Simulation summary

When La2Ag2In (Cmmm) is calculated with DFT-r2SCAN, the heat of formation is -0.45 eV per atom.
When Mg3Ga2Cr12Se24 (I-4m2) is calculated with DFT-r2SCAN, the heat of formation is -0.92 eV per atom.
As measured, ZrN (Fm-3m) has a formation enthalpy of -365.5 kJ/mol (298 K). We ran DFT-r2SCAN on ZrN (P6_3/mmc) and found that its heat of formation is -1.89 eV per atom.
When Cu2Te2O5Cl2 (P-4) is calculated with r2SCAN+U, the heat of formation is -1.01 eV per atom.